Computed values

When Zr on Si's site in beta-Si3N4 [P63/m] is calculated with r2SCAN with HSE06 band edges (remark: less sure for a partly filled d or f shell; a charge may not be stable; an unsure finite-size correction; the carriers may be the host's own; the host's gap may be too narrow), the (4-/2-) CTL above the VBM is 5.64 eV and the (4-/2-) CTL below the CBM is 0.13 eV.